Computed values

Calculations on an interstitial O2 molecule in amorphous Ga-Zn oxide (Ga:Zn = 1:2) (at a site beside a void where it rests at charge 0 as a triplet O2 molecule, with O bonded to no metal, and O bonded to no metal) with HSE06 (relaxed in HSE06) (remark: a learned potential made the glass; not checked against measurements, and a related check on crystals missed; one site in one model) yield a (0/2-) charge transition level below the CBM of 0.63 eV.

With ωB97M-V//ωB97X-D3(BJ), we obtain for gaseous IrI3 (name: iridium triiodide) (remark: not checked against measurements; a ground state's spin is unsure) an adiabatic ionization energy of 8.38 eV and an adiabatic electron affinity (AEA) of 3.81 eV.

Calculations on a Pca2_1 Hf0.5Zr0.5O2 (111) slab in vacuum (5 cation layers) ([001] polar axis, alternating Hf/Zr cation planes, OH⁻ adsorption on the positive face and H⁺ adsorption on the negative face, 1 of each per 91 Å² (1×2) cell) with LDA on r2SCAN+rVV10 geometries (remark: not checked against measurements) yield a ΔE_bulk of the parent phase relative to the m-phase (P21/c) of 43.3 meV per cation.

With scalar-relativistic r2SCAN, we obtain for a neutral Rh atom interacting with a neutral Re atom in vacuum (Φ = V/VC, with VC the bare-nucleus Coulomb repulsion, lowest electronic state found) (remark: not checked against measurements) a screening function at an interatomic distance of 0.4 Å of 0.0628, a screening function at an interatomic distance of 0.45 Å of 0.0489, a screening function at an interatomic distance of 0.5 Å of 0.0384, a screening function at an interatomic distance of 0.6 Å of 0.0247, a screening function at an interatomic distance of 0.7 Å of 0.0165 and a screening function at an interatomic distance of 0.8 Å of 0.0109.

Calculations on the gas-phase dissociative ionization e⁻ + styrene → Ph + C2H3⁺ + 2 e⁻ with r2SCAN-D4//ωB97X-D3(BJ) yield a 0 K thermochemical threshold energy of 13.35 eV.

Calculations on a surface Ir atom (bonded to 9 Ir, and to N of the adsorbate; 1.2 Å below the adsorbate-free surface's top heavy atom) beside intact adsorbed N2H4 on Ir(111), with a quarter layer of O in fcc hollows (2×2) (coverage 0.98 per nm²) with PBEsol ΔSCF on r2SCAN+rVV10 geometries yield an Ir 4f7/2 core-level binding energy relative to EF (calibrated against one experimental peak) of 60.55 eV and an Ir 4f7/2 binding energy shift relative to the substrate peak of -0.26 eV.

With r2SCAN, we obtain for the SnS-type SnTe monolayer (paraelectric structure with the lattice parameters of the polar phase, at a biaxial strain of +2%) (remark: not checked against measurements) an E_tot w.r.t. the polar form of 85.92 meV per 4-atom cell.

Calculations on a Ti interstitial defect (Ti_i) in α-quartz GeO2 (P3_121) with G0W0 from r2SCAN + r2SCAN relaxation energies (remark: a lower state may be missing; less sure for a partly filled d or f shell; an unsure finite-size correction; the host's gap may be too narrow; not converged with the cell's size; not checked against measurements) yield a (4+/2+) charge transition level above the VBM of 1.94 eV.